DFT results

Crystal; Symmetry; System; Theory; Result
PbBi2O4; #36; element: Bi; PBE; "Vzz(Bi) -46.74 10²¹ V/m²; ηQ(Bi) 0.44; ²⁰⁹Bi quadrupole coupling constant 477 MHz; highest Bi-209 NQR transition frequency 78.2 MHz"
Cs4NaBi2; R-3m; element: Bi; r²SCAN+rVV10 with spin-orbit coupling; "Vzz(Bi) 96.42 10²¹ V/m²; ηQ(Bi) 0.00; ²⁰⁹Bi quadrupole coupling constant 983.9 MHz; highest Bi-209 NQR transition frequency 164.0 MHz"
Pb4Bi2O7; #12; element: Bi; r²SCAN+rVV10 with spin-orbit coupling; "Vzz(Bi) -51.49 10²¹ V/m²; ηQ(Bi) 0.25; ²⁰⁹Bi quadrupole coupling constant 525.45 MHz; highest Bi-209 NQR transition frequency 87.14 MHz"
Pb2Bi2Se5; #164; -; r²SCAN+rVV10; "Vzz(Bi) 0.49 10²¹ V/m²; ηQ(Bi) 0.00; ²⁰⁹Bi quadrupole coupling constant 5.03 MHz"
Pb2Bi2O4S; #12; element: Bi; PBE; "Vzz(Bi) -23.05 10²¹ V/m²; ηQ(Bi) 0.18; ²⁰⁹Bi quadrupole coupling constant 235.22 MHz; highest Bi-209 NQR transition frequency 39.1 MHz"